First-principles data

[DFT-HSE06] Ba2Hf7O16 (R-3, rhombohedral): E_form = -3.53 eV per atom
[band alignment in G0W0 (on r2SCAN's bands)] Sr4Hf3O10 (I4/mmm), (001) surface: G₀W₀ ionization energy (IE) of the lowest-energy facet = 5.98 eV, one-shot GW electron affinity at the most stable facet = -0.03 eV
[DFT-HSE06] AlGeTe3 (P-31m, trigonal): computed direct gap Eg^dir = 1.86 eV, theoretical density = 4.95 g/cc, ΔE vs. competing phases = 1 meV per atom
[DFT-r2SCAN] Ti16F (P-3m1, trigonal), no spin: V/N = 16.6 Å³ per atom